Simulation summary

[ωB97M-V with measured sublimation enthalpies] reaction Cu(hfac)(cod)(g) + 11/2 O3(g) → Cu(s) + cod(g) + 5/4 CF4(g) + 15/4 CO2(g) + 11/2 O2(g) + HF(g), cod: 1,5-cyclooctadiene, hfac: hexafluoroacetylacetonate (remark: this method missed its lab check): heat of reaction at 298 K (ΔH) = -23.55 eV